First-principles data

Compound & Space group & Case & Functional & Remark & Formation energy [eV/atom] & experiment \\
\hline
In$_2$Ni & I4/mcm & - & SevenNet-0 (machine-learned potential) & - & -0.16 & - \\
molybdenum monoarsenide & I4$_1$md & - & mBEEF & doubtful: it includes the strain energy of another functional's geometry & -0.23 & - \\
WMoBC$_2$ & Imm2 & 3:3 superlattice & PET-MAD-S 1.6 (machine-learned potential) & - & 0.27 & - \\
Bi$_2$Zn$_2$Cd & P$\bar{3}$m1 & - & HSE06 hybrid DFT & doubtful: it includes the strain energy of another functional's geometry & 0.07 & - \\
IrFe$_3$Ti$_2$Hf$_2$ & P4mm & 2:2 superlattice & DFT (PBEsol) & - & -0.51 & - \\
CsRbC2N2 & Pm & 1 + 1 superlattice & SevenNet-l3i5 (machine-learned potential) & - & -0.30 & - \\
HfAuIn & F-43m & - & r2SCAN meta-GGA & - & -0.52 & - \\
BaSr3In4As2P2 & I4mm & 1 + 1 superlattice & r2SCAN meta-GGA & - & -0.88 & - \\
TiHfAs & I4/mmm & 1:1 superlattice & DFT (PBEsol) & - & -0.67 & - \\
ordered ZrSi$_{0.5}$Ge$_{0.5}$ & P2$_1$/c & 2:2 superlattice & DFT (PBEsol) & - & -0.96 & - \\
AuMgB$_4$ & P6/mmm & 2:2 superlattice & r2SCAN meta-GGA & - & 0.25 & - \\
Ag1 Cu1 Hf1 Sn4 Zr1 & Pmm2 & (1,1) superlattice & PET-OMat-S (machine-learned potential) & - & -0.24 & - \\
SnAg$_2$AsSe$_2$S$_2$ & P1 & 2:2 superlattice & PET-OMAD-S (machine-learned potential) & - & -0.18 & - \\
RuCoFeGe & F$\bar{4}$3m & 1:1 superlattice & BLYP & doubtful: it includes the strain energy of another functional's geometry & 0.02 & - \\
Cu$_2$Ag & Cmcm & - & SCAN+rVV10 & doubtful: it includes the strain energy of another functional's geometry & 0.10 & - \\
Zr2TaAu & P4/mmm & - & rev-vdW-DF2 & - & -0.27 & - \\
CaCe3Se4 & Cmmm & - & HSE06 hybrid DFT & doubtful: it includes the strain energy of another functional's geometry & -2.39 & - \\
HfZrB4 & P6/mmm & 1 + 1 superlattice & r2SCAN meta-GGA & - & -1.07 & - \\
ordered Al$_{0.5}$In$_{0.5}$B$_2$ & Pmma & 2:2 superlattice & PET-OMAD-S (machine-learned potential) & - & 0.37 & - \\
V$_5$Nb$_5$Ta$_2$ & P2/m & 1:1 superlattice & SOGGA & - & 0.08 & - \\
In$_3$Au$_2$ & P$\bar{3}$m1 & - & LAK & doubtful: it includes the strain energy of another functional's geometry & -0.20 & - \\
β-V2N & P-31m & - & RPA@r2SCAN & - & -0.97 & formation enthalpy = -264.5 kJ/mol, or -0.9138 eV/atom (298 K) \\
Ag2RhRuW4 & Pmma & (2,2) superlattice & PET-MAD-S 1.6 (machine-learned potential) & - & 0.51 & - \\
Ag$_2$PdCdY$_4$ & P4/mmm & 1:1 superlattice & optB88-vdW & doubtful: it includes the strain energy of another functional's geometry & -0.52 & - \\
InAlK$_2$Sb$_2$ & P2$_1$/m & 4:4 superlattice & TPSS & doubtful: it includes the strain energy of another functional's geometry & -0.31 & - \\
Sc$_2$GeTe & R$\bar{3}$m & - & GAM & doubtful: it includes the strain energy of another functional's geometry & -0.46 & - \\
MgCdTeSe & P4/mmm & 3 + 3 superlattice & HSE06 hybrid DFT & doubtful: it includes the strain energy of another functional's geometry & -0.80 & - \\
Ti$_6$GeSb & Amm2 & 1:1 superlattice & PET-OMat-S (machine-learned potential) & - & -0.37 & - \\
GaAg$_2$ & Cmcm & - & r2SCAN+SOC & doubtful: it includes the strain energy of another functional's geometry & 0.01 & - \\
Cr3Si-type Nb$_3$Si & - & - & MACE-MPA-0 (machine-learned potential) & - & -0.39 & - \\
orthorhombic NiTiSi & - & - & DFT (PBEsol) & - & -0.92 & - \\
Pt$_4$NiRu & Amm2 & - & DFT (PBEsol) & - & 0.05 & - \\